First-principles data

compound; system; method; remark; shortest bond length Ru-Ru [Å]; longest bond length Ru-Ru [Å]; bond length Ru-C (to the adsorbate) [Å]
Ru(0001) surface with a 1/4 ML p(2×2) oxygen adlayer in hcp hollow sites; "surface Ru atom (bonded to 9 Ru, and to C of the adsorbate; 1.2 Å below the adsorbate-free surface's top heavy atom; one of 2 alike) beside intact adsorbed MgCp2, coverage 0.99 per nm²"; r2SCAN+rVV10; partly dissociated, with a bond stretched by over 18%; 2.60; 2.73; 2.57